First-principles data

With PBE0-D3(BJ)//ωB97X-D3(BJ), we obtain for gaseous CoCp(py)⁻ (doublet, anion of: (cyclopentadienyl)(pyridine)cobalt) an electronic energy difference E(quartet) − E(doublet) of 0.20 eV. Calculations on gaseous Mn(CF3)(CO)4⁺ (doublet, cation of: tetracarbonyl(trifluoromethyl)manganese) with B2GP-PLYP-D3(BJ)//ωB97X-D3(BJ) (remark: a ground state's spin is unsure) yield an electronic energy difference E(quartet) − E(doublet) of 0.14 eV and a ΔEel(sextet − doublet) of 0.06 eV. With B2GP-PLYP-D3(BJ)//ωB97X-D3(BJ), we obtain for gaseous Cr(CO)4(SMe2)⁺ (doublet, cation of: tetracarbonyl(dimethyl sulfide)chromium) (remark: a ground state's spin is unsure) an electronic energy difference E(quartet) − E(doublet) of 0.48 eV. Calculations on gaseous CoH(cod)⁻ (doublet, anion of: (1,5-cyclooctadiene)hydridocobalt) with PBE0-D3(BJ)//ωB97X-D3(BJ) yield an electronic energy difference E(quartet) − E(doublet) of 0.19 eV. With ωB97M-V//ωB97X-D3(BJ), we obtain for gaseous Co(tBu-dad)2 (name: bis(1,4-di-tert-butyl-1,4-diazabutadiene)cobalt) (remark: the quartet is spin-contaminated, so the true gap may differ much; spin-contaminated) an electronic energy difference E(quartet) − E(doublet) of 0.29 eV.